Simulation summary

crystal & symmetry & case & theory & result \\
\hline
TaRu & P4/mmm & +1.5% uniaxial strain along [001] & WC & average DOS within approximately ±0.2 eV of the Fermi level 1.016 states/eV per atom; average Fermi velocity 4.904 10⁵ m/s \\
CoFeTaTi & #216 & (001)-plane biaxial strain: -3%, cell clamped out of plane & mBEEF & magnetic moment per atom 0.47 μB per atom \\
MoS4Sn & - & freestanding sheet & LDA & E_vac − E_CBM 6.04 eV \\
MgO3V & #63 & -3% equibiaxial strain in (010) & r²SCAN & calculated electronic band gap 1.87 eV \\